compound & system & functional & remark & result \\
\hline
InN(0001) surface with spectator H adatoms away from the reaction site & reaction Ga(CH3)3(g) + NH2* → NH(Ga(CH3)2)* + CH4(g) (exchange with a surface group; the two bonds swap partners) at a surface In atom, H on three top atoms in four, a neighbouring In bears H, 1.30 nm² cell & r2SCAN+rVV10 & other bonds change too; the surface rearranged as it relaxed & transition-state interatomic distance of the Ga–N bond made in the reaction 1.97 Å; transition-state interatomic distance of the C–H bond made in the reaction 1.41 Å; TS bond length of the Ga–C bond that is cleaved 2.25 Å; TS bond length of the N–H bond that is cleaved 1.37 Å; lower limit of the transition-state imaginary frequency 1476 cm^-1 \\
otherwise clean AlN(10-10) & reaction GaCl3(g) + NH2* → NH(GaCl2)* + HCl(g) (exchange with a surface group; the two bonds swap partners) at a surface Al atom, a neighbouring N bears H, 1.23 nm² cell & r2SCAN+rVV10 & the reference surface relaxed to a lower form; the saddle covers only part of the step; the surface rearranged as it relaxed & transition-state interatomic distance of the Ga–N bond made in the reaction 2.05 Å; transition-state interatomic distance of the Cl–H bond made in the reaction 1.43 Å; TS bond length of the N–H bond that is cleaved 1.50 Å; TS bond length of the Ga–Cl bond that is cleaved 3.21 Å; lower limit of the transition-state imaginary frequency 254 cm^-1 \\